Th2S3-type titanium sesquioxide(1 0 0) surface, 7.8 Å thick layer / DFT (LDA) (remark: doubtful: it includes the strain energy of another functional's geometry) / γ_surf 1.55 J/m^2